DFT results

Q: What does r2SCAN ΔSCF on r2SCAN+rVV10 geometries give for a surface Hf atom (bonded to 6 O, and to N of the adsorbate; 1.6 Å below the adsorbate-free surface's top heavy atom) beside the adsorbed product of the step (O)2Hf(NMe2)2* + H2O → (O)2Hf(NMe2)(OH)* + HNMe2 (earlier: Hf(NMe2)4 binds at O-H and loses NMe2 as HNMe2, then the grafted group loses NMe2 as HNMe2 to another O-H) on hydroxylated m-HfO₂(-111) slab with 2.3 singly coordinated and 2.3 bridge-bonded OH groups per nm² of surface (θ = 0.76 nm⁻²) (remark: its lab check passed, but had no case like this; the product may have lower forms; less sure for a transition metal in a compound)?
A: The Hf 4f7/2 CLS relative to the substrate component is 0.08 eV, the initial-state Hf 4f7/2 chemical shift referenced to the substrate signal is 0.08 eV and the ΔBE_final(Hf 4f7/2) vs. substrate peak is 0.00 eV.